At the HSE06 level, Cu4Si (space group I4/m, No. 87) (+2.25% uniaxial strain along [001]) shows a V/N of 12.1 Å3/atom.
At the MS-PBEl level, SrAs2SeS3 (space group P1, No. 1) shows a V/N of 29.7 Å3/atom.
According to HSE06, molybdenum monoarsenide (MoAs) (space group P-6m2, No. 187) has a V/N of 15.7 Å3/atom.
At the HSE06 level, SrAuGe3 (space group I4mm, No. 107) shows a DOS within ~0.2 eV of E_F of 0.193 states/eV per atom.
According to r²SCAN, Cs2ZnGeCl6 (space group Fm-3m) (remark: doubtful: the cell's symmetry or starting geometry may have kept it from a lower structure) has a hole eff. mass (directional harmonic avg.) of 0.664 m_0.
At the AM05 level, BaSr2CaSe4 (space group P2/m) (-2% uniaxial strain along [100]) shows a total energy per atom referenced to zero strain of 2.312 meV atom⁻¹ and an axial stress under uniaxial loading (tensile positive) of -1.157 GPa.
At the rev-vdW-DF2+U level, KLu2FeO6 (space group R-3, No. 148) shows a net magnetization of 0.30 Bohr magnetons per atom.
According to HSE06, HgPb3Se3Te (space group R3m, No. 160) has a V/N of 32.4 Å3/atom.
At the PBEsol level, SrSnS3 (space group Pnma, No. 62) (on the lattice of CaSnS3) (remark: doubtful) shows a direction-averaged optical dielectric constant of 9.462 and a long-wavelength index of refraction (isotropic average) of 3.076.
According to SOGGA, Rb2PdF5 (space group P4/mmm, No. 123) (at 7.5 GPa) has a V/N of 15.4 Å3/atom.
According to PET-OMat-S+D3(BJ) (machine-learned potential), KMgCuS2 (space group P2/c) (at 4.5 GPa) (remark: without LO-TO splitting) has a highest optical phonon frequency at Γ of 445 cm-1.
At the PBEsol level, ordered Ga0.5Al0.5N (space group P4/mmm, No. 123) (at 12 GPa) shows a V/N of 8.5 Å3/atom.
At the TM level, LuAu2AgGa2 (space group P-3m1, No. 164) (remark: doubtful: it includes the strain energy of another functional's geometry) shows an E_form of -0.45 eV atom⁻¹.
According to HSE06+BSE, aluminum niobate (AlNbO4) (space group F-43m, No. 216) has an E_b (lowest direct exciton) of 2.882 eV, an energy of the first bright exciton of 4.160 eV and a n_BSE(589 nm) of 1.655.
At the HSE06 level, Ba2SrLa3Ca6 (space group I4mm, No. 107) shows a DOS within ~0.4 eV of E_F of 1.166 states/eV per atom.
At the PBEsol level, KAuICl (space group R3m) shows a V/N of 44.5 Å3/atom.
According to SCAN+rVV10, Rb2YScS4 (space group P-3m1) has an E_form of -2.13 eV atom⁻¹.
At the PBEsol level, fcc gold shows a resistivity ρ at 300 K of 2.4 μΩ-cm. As measured, it has a resistivity of 2.2 μΩ cm (bulk value).
According to r²SCAN, Ag2CdGeS3Se (space group Cm, No. 8) has a lowest zone-center optical phonon frequency (negative if imaginary) of 32.03 cm-1.
According to r2SCAN0+SOC, AuZrAsO5 (space group C2/c, No. 15) has a calculated E_g of 4.11 eV.
According to PBEsol, magnesium orthogermanate (Mg2GeO4) (space group Imma, No. 74) has a polycrystalline shear modulus in the Voigt-Reuss-Hill approximation of 76.63 GPa, an E_VRH of 197.6 GPa, an energy difference ΔE with respect to the Fd-3m phase of 32.23 meV atom⁻¹, a Hill-averaged Poisson ratio of 0.289 and a polycrystalline P-wave velocity of 7.823 km s⁻¹. When Mg2GeO4 (olivine structure, Pnma) is measured, the longitudinal speed of sound is 7.31 km/s (polycrystal, bulk density 4.038 g/cm3). When Mg2GeO4 (spinel, Fd-3m) is measured, the shear modulus is 110 GPa (single crystal, 298 K).
According to optB88-vdW, Ta3VW4 (space group Cmmm, No. 65) (remark: doubtful: it includes the strain energy of another functional's geometry) has an E_form of -0.06 eV atom⁻¹.
According to r²SCAN, TiGaSi (space group Cmcm) (at 9 GPa) (remark: without LO-TO splitting) has a highest optical phonon frequency at Γ of 436 cm-1.
At the PBEsol level, Cs2Ga2Br3Cl3 (space group P1) shows a direction-averaged optical dielectric constant of 2.929 and a long-wavelength index of refraction (isotropic average) of 1.711.